Simulation summary

formula	case	theory	remark	result
near-interfacial dangling bond on a C atom that replaces a top-layer Si and bonds to three other C atoms in SiO$_2$-covered polar-face 4H-SiC (model 4)	0.9 Å into the 4H-SiC from interface 1, the Si face, (0001), of 4H-SiC against SiO2, total charge 0, reaction: C• + HCl → C-Cl + H	HSE	one path at one site in one model; not checked against measurements	energy of the initial state relative to the neutral dangling bond alone and HCl in the gas 1.05 eV; energy of the transition state relative to the neutral dangling bond alone and HCl in the gas 2.47 eV; energy of the final state relative to the neutral dangling bond alone and HCl in the gas 2.22 eV; reaction energy from separated reactants to separated products 2.15 eV
trivalent Si center back-bonded to two N atoms and one O atom near the Si(001)/Si$_2$N$_2$O interface	3.5 Å into the amorphous Si2N2O from interface 1, total charge 0, reaction: Si• + HCl → Si-Cl + H	HISS	one path at one site in one model; an end point may not be fully relaxed; the path dips below its start; not checked against measurements	energy of the initial state relative to the neutral dangling bond alone and HCl in the gas 1.16 eV
three-coordinated Si defect (2 × Si, 1 × O neighbors) near the interface of Si(001) with Al$_2$O$_3$	0.6 Å into the Si from interface 1, the upper (001) face of Si against Al2O3, total charge 0, reaction: Si• + HCl → Si-Cl + H	r²SCAN+rVV10	one path at one site in one model; the released atom ends up bonded, not free; not checked against measurements	energy of the initial state relative to the neutral dangling bond alone and HCl in the gas 0.73 eV; reaction energy from separated reactants to separated products 0.76 eV
As dangling bond with one As, one Ga and one In back-bond near the Al$_2$O$_3$/As-terminated In$_{0.5}$Ga$_{0.5}$As(001) interface	1.4 Å into the In0.5Ga0.5As from interface 2, the lower As-terminated (001) face of In0.5Ga0.5As against Al2O3, total charge 0, reaction: among the atoms of As• + HCl, a step that breaks As-H and forms As-H	LC-ωPBE	one path at one site in one model; the dangling bond's spin starts on another atom; not checked against measurements	energy of the initial state relative to the neutral dangling bond alone and HCl in the gas -1.05 eV; energy of the final state relative to the neutral dangling bond alone and HCl in the gas -1.06 eV; reaction energy from separated reactants to separated products 1.94 eV
interfacial Si dangling bond (O₂Si back-bonds) at the Si(110)/SiO$_2$ interface	1.4 Å into the amorphous SiO2 from interface 1, total charge 0, reaction: Si• + HCl → Si-Cl + H	RPBE	one path at one site in one model; not checked against measurements	energy of the initial state relative to the neutral dangling bond alone and HCl in the gas 1.27 eV; energy of the transition state relative to the neutral dangling bond alone and HCl in the gas 1.76 eV; energy of the final state relative to the neutral dangling bond alone and HCl in the gas 1.41 eV; reaction energy from separated reactants to separated products 1.09 eV
Ge dangling bond back-bonded to three O atoms near the GeO$_2$/Ge(001) interface	3.7 Å into the amorphous GeO2 from interface 2, total charge 0, reaction: Ge• + HCl → Ge-Cl + H	HSE	one path at one site in one model; the released atom ends up bonded, not free; an end point may not be fully relaxed; the path dips below its start; not checked against measurements	energy of the initial state relative to the neutral dangling bond alone and HCl in the gas 0.00 eV
a Si dangling bond (backed by two Si and one O) near the interface of HfO2/SiO2 on Si(001)	0.6 Å into the Si from interface 1, the upper (001) face of Si against SiO2, total charge 0, reaction: Si• + HCl → Si-Cl + H	HSE	one path at one site in one model; the released atom ends up bonded, not free; not checked against measurements	energy of the initial state relative to the neutral dangling bond alone and HCl in the gas 0.79 eV; energy of the transition state relative to the neutral dangling bond alone and HCl in the gas 1.32 eV; reaction energy from separated reactants to separated products 0.74 eV
Si3≡Si• dangling bond near the HfO$_2$/Si(001) interface	0.7 Å into the Si from interface 2, the lower (001) face of Si against HfO2, total charge 0, reaction: Si• + HCl → Si-Cl + H	LC-ωPBE	one path at one site in one model; the bonds that change differ from those named; the released atom ends up bonded, not free; an end point may not be fully relaxed; not checked against measurements	energy of the initial state relative to the neutral dangling bond alone and HCl in the gas 0.48 eV; energy of the transition state relative to the neutral dangling bond alone and HCl in the gas 0.70 eV; reaction energy from separated reactants to separated products 0.15 eV
SiO$_2$ on Si$_{0.75}$Ge$_{0.25}$(001) pseudomorphic to Si	Si dangling bond (backed by two Si and one Ge, a model of the Pb1 centre) near the interface, 1.0 Å into the Si0.75Ge0.25 from interface 1, total charge 0, reaction: Si• + HCl → Si-Cl + H	LC-ωPBE	one path at one site in one model; not checked against measurements	energy of the initial state relative to the neutral dangling bond alone and HCl in the gas 0.22 eV; energy of the final state relative to the neutral dangling bond alone and HCl in the gas 1.43 eV; reaction energy from separated reactants to separated products 1.40 eV